Simulation summary

At the B2GP-PLYP-D3(BJ)//ωB97X-D3(BJ) level, gaseous Co(CO)3(NO) (name: tricarbonyl(nitrosyl)cobalt) (remark: not checked against measurements) shows a first adiabatic ionization energy of 7.83 eV, an adiabatic electron affinity (AEA) of 1.09 eV and an anion VDE of 1.80 eV.
At the PBE0-D3(BJ)/SMD//B3LYP-D4 level, the wet-etch reaction in which aqueous HF2⁻ breaks the Si-Si bond of silicon modeled as a Si(OH)3-SiH2OH cluster (3 further explicit waters, etchant at 1 mol/L, associative path) (remark: this method missed its lab check) shows a Gibbs free energy of association of the separated reactants into the reactant complex at 25 °C of -2.1 kJ mol⁻¹, a relative Gibbs energy of TS1 (Si-F bond forming and H transfer, 25 °C, separated reactants taken as zero) of 37.8 kJ mol⁻¹, a ΔG(INT1, adduct) at 25 °C relative to separated reactants of 28.0 kJ mol⁻¹, a G_rel of the second TS (Si–Si bond rupture, 25 °C, zero at the isolated reactants) of 65.6 kJ mol⁻¹, a Gibbs free energy change at 25 °C from the separated reactants to the second intermediate, with the bond broken and a new group bonded to the central atom of 37.1 kJ mol⁻¹ and a TS3 Gibbs energy vs. free reactants (2 H transfers, 25 °C) of 39.5 kJ mol⁻¹.
According to HSE, ferroelectric Pca21-phase Hf0.5Zr0.5O2 with uncompensated V_O (1.56% of O sites) (stress-free, one quasi-random Hf16Zr16O63 cell, single domain, axis 1 the long one and 3 along the polarization as counted from fluorite) (remark: not checked against measurements) has an elastic stiffness coefficient c44 (Voigt notation) of 94 GPa, an elastic stiffness coefficient c55 (Voigt notation) of 88 GPa and an elastic stiffness coefficient c66 (Voigt notation) of 130 GPa.
At the transition-state theory on rev-vdW-DF2//r2SCAN+rVV10 level, bis(ethylcyclopentadienyl)ruthenium adsorbed on clean W(110) (1.13 nm² cell, gas at 10 Pa) (remark: this method missed its lab check on desorption; crowded by its periodic images; the adsorbed molecule has a nearly broken bond) shows a log₁₀ of the equilibrium fractional surface coverage of the undissociated molecule at 250 °C, reactions excluded of 0.0.
According to PBEsol ΔSCF on r2SCAN+rVV10 geometries, a Mo atom (in Cl3Mo; bonded to 3 Cl, and to 3 Mo of the surface) of the adsorbed product of the step MoCl4* → MoCl3* + Cl* (earlier: MoCl5 dissociates at its bond to Cl) on clean Mo(110) (coverage 0.89 per nm²) (remark: not checked against measurements; the product may have lower forms; less sure for a transition metal in a compound) has a Mo 3d5/2 chemical shift ΔE_B referenced to Mo with 6 C neighbours in hexacarbonylmolybdenum vapour after adding the work function of the surface without the adsorbate of -2.41 eV.
According to r2SCAN+rVV10, wurtzite-structure AlN containing 25 at.% magnesium and 8.33 at.% tungsten relative to total cations (stress-free, one quasi-random Al32Mg12W4N48 cell, single domain) (remark: not checked against measurements) has an elastic stiffness coefficient c11 (Voigt notation) of 301 GPa, an elastic stiffness coefficient c12 (Voigt notation) of 121 GPa, an elastic stiffness coefficient c13 (Voigt notation) of 105 GPa, an elastic stiffness coefficient c33 (Voigt notation) of 247 GPa and an elastic stiffness coefficient c44 (Voigt notation) of 93 GPa.
At the r2SCAN+rVV10 level, the etch step (*N)2SiF2 + HCOOH(g) → (*N)SiF2(OCHO) + *NH (HCOOH breaking the Si-N back bond; once the site has reacted with 1 HF; the site also has a dative bond to *NH2) on (0001)-oriented β-Si3N4 covered by NH2 and NH species at respective areal densities of 6.0 and 6.0 per nm² (1.50 nm² cell) (remark: so low a frequency is only rough) shows a lower bound on the wavenumber of the unstable (imaginary) mode at the TS of 165 cm-1.
According to HSE06 on r2SCAN geometries, c-Ge (Fd-3m) containing 1.4×10²¹ Bi atoms per cm³ on lattice sites (3.12 at.%) (periodic array of neutral dopants, at the undoped r2SCAN lattice, no spin-orbit coupling, conduction band edge taken at L) (remark: not checked against measurements; the sampled k-points may miss some valleys) has an E_F relative to the CB edge (undoped host, equal number of excess electrons, jellium countercharge) of 0.501 eV.
At the HSE level, an adatom of Al on free-standing monolayer PdSe2 (pentagonal) (remark: such values missed their lab check) shows an ε(1+/0) − E_v of 0.88 eV, an E_c − ε(1+/0) of 1.34 eV, a (+1/0) transition level referenced to vacuum of -5.10 eV, an ε(0/1-) − E_v of 1.32 eV, an E_c − ε(0/1-) of 0.89 eV and a (0/-1) transition level referenced to vacuum of -4.65 eV.
At the scalar-relativistic CCSD(T) level, an isolated neutral Ca–Zr atom pair (lowest electronic state found, spin-unrestricted) (remark: less sure, as one determinant describes the pair poorly; unlike r2SCAN's) shows a twice the total spin projection (2S_z) at 2.2 Å of 0.00.
At the HSE06-D3(BJ)//r2SCAN+rVV10 with a CCSD(T) cluster correction level, the reaction O-SiH2(NEt2)* + NH2 → O-SiH2(NEtCHMe)* + NH3 (hydrogen abstraction by a radical; following O-H* + SiH2(NEt2)2 → O-SiH2(NEt2)* + HNEt2; the grafted Si is bonded to one O of the surface) on α-cristobalite SiO2(101) at a hydroxyl coverage of 4.9 nm⁻² (one OH per silanol Si) (1.63 nm² cell) (remark: not checked against measurements; depends by tenths of an eV on whether the radical is hydrogen-bonded; depends on whether the radical takes a hydrogen bond) shows an E_a (from the adsorbed state) of 0.35 eV, an energy of the activated complex with the isolated reactants taken as zero of 0.29 eV, a reverse activation energy relative to the adsorbed products of 1.00 eV and an overall kinetic barrier (largest E_later − E_earlier over all pairs of states, counting desorption) of 0.35 eV.
At the HSE06 on r2SCAN geometries level, an O atom (bonded to 1 In and 3 Zn; 2.36 Å from the defect) at interstitial H (charge +1; as a hydroxyl; nearest metals Zn at 2.3 Å, Zn at 2.5 Å, In at 2.6 Å, Zn at 2.9 Å and In at 2.9 Å) in amorphous oxide of In and Zn in the atomic ratio 1:1 (remark: such values missed their lab check; a learned potential made the glass) shows a ¹⁷O quadrupolar coupling constant C_Q of -1.25 MHz.
According to HSE, an O vacancy with 2 La in place of Hf and Zr beside it near the interface of orthorhombic Hf0.5Zr0.5O2(100) on amorphous SiO2 (0.3 Å into the orthorhombic Hf0.5Zr0.5O2 from interface 1) (remark: one site in one model; a metastable level; this method missed its lab check) has an ε(0/-1) − E_VBM (orthorhombic Hf0.5Zr0.5O2) of 4.99 eV and an ε(-1/-2) − E_VBM (orthorhombic Hf0.5Zr0.5O2) of 4.69 eV.
At the PBEsol + defect scattering theory level, a substitutional Zn impurity (ZnCu) in Cu in Fm-3m, no. 225 shows a residual resistivity increase per at.% of defects, dilute limit of 0.256 μΩ cm per at.%.
At the DD-PBE0 on HSE06 geometries level, N on Al's site in wurtzite AlN in P63mc (charge -1, spin 1/2, about Cs symmetry, nucleus: Al with 4 N at 1.89 to 1.90 Å, 5.89 Å from the atom with the most spin, mean of 2 alike) shows a ²⁷Al nuclear quadrupole coupling constant (NQCC) of 1.78 MHz and a Voronoi spin population of the atom of 0.001 electrons.
According to ωB97M-V//ωB97X-D3(BJ), the gas-phase release of a singly charged iodine cation from HfCl3I⁺ to form HfCl3 (remark: not checked against measurements; includes a large, rough spin-orbit shift) has a D(0 K) of 4.07 eV.